DFT results

| Compound | System | Functional | Remark | Result |
|---|---|---|---|---|
| Ni at the Σ5 (310)[001] symmetric tilt grain boundary of Al (fcc) | interstitial site, solute coverage 0.99 atoms/nm² | LAK + Landauer transport | the same calculation in r2SCAN missed its lab check on pure metals' clean boundaries; may not be converged | added area-specific resistance vs. the undoped boundary 0.025 fΩ m²; area-normalized resistance 0.375 fΩ m²; mean electron reflection probability 34.6 %; area-normalised Landauer conductance, G/A 0.9218 ×10¹⁵ S/m² |
| interstitial O near the orthorhombic HfO₂(100)/amorphous SiO₂ interface | d = 4.8 Å from interface 1 into a-SiO₂, bonding: 2 Si (q = 0), 2 Si (q = -2) | HSE06 hybrid DFT | one site in one model; the defect moves or rebonds away from this site; its depth differs with its charge | M_tot (spin) for charge state -1 1 μB; distance from the O atom to its nearest bonded neighbor, Si, in the -1 charge state 1.593 angstrom; net atomic charge on the O atom from IAO population analysis, charge state -1 -0.91 e; largest local magnetic moment by Hirshfeld analysis, on O, charge state -1 0.81 μB |
| amorphous InGaO_x (In/Ga = 3/1) | In atom (bonded to 4 O; 3.35 Å from the defect) at interstitial H (charge -1; as a hydroxyl; nearest metals In at 2.4 Å, Ga at 2.6 Å, In at 2.6 Å, In at 2.7 Å and In at 2.8 Å) | r2SCAN meta-GGA | such values missed their lab check, which had only other elements; a learned potential made the glass; it may ionize in a larger cell; metals trap two of the electrons, and in HSE06 such forms are almost never as stable as charge +1 | indium-115 quadrupolar coupling C_Q 206 MHz; electric field gradient asymmetry parameter 0.20 |
| reactant complex of the gas-phase insertion Ru(CH3)Cp(CO)2 + SiCl2 → Ru(SiCl2CH3)Cp(CO)2 | S = 0 | ωB97X-D3(BJ) | - | entropy relative to the separated reactants at 298 K and 1 bar -173.8 J/(mol K); Hirshfeld charge of the first reactant fragment 0.26 e |